Computed values

## Al(iPr-amd)(CH3) adsorbed on Al/Co-terminated CoAl(110), iPr-amd: N,N'-diisopropylacetamidinate
rev-vdW-DF2 results
remark: some starts fell apart, so it may be short-lived
shortest interfacial Al–Co bond, adsorbate Al to surface Co: 2.37 Å
shortest Al(adsorbate)–Al(surface) bond length: 2.89 Å
shortest interfacial N–Al bond, adsorbate N to surface Al: 2.22 Å
longest Al-C bond length in the adsorbate: 2.46 Å
r_max(C–C), adsorbate-internal bonds: 1.53 Å
longest Al-N bond length in the adsorbate: 2.04 Å